Computed values

We ran rev-vdW-DF2 on the loss of one H atom from adsorbed CH3CH2CH2 to the Ru(0001) surface, leaving CH3CH2CH* and H* and found that its C-H distance in the transition state (breaking bond) is 1.54 Å, its magnitude of the transition state's imaginary frequency (rigid slab) is 752 cm-1, its net Bader charge on the adsorbate in the transition state is -0.32 e and its zero-point correction to the forward barrier is -0.10 eV.